Calculated properties

NbWSe3Te (space group P3m1), Sb substituting for Te (site 2 of 2), 1 in 6 / HSE06 / density of states N(E) averaged over approximately EF ± 0.4 eV 0.469 states/eV per atom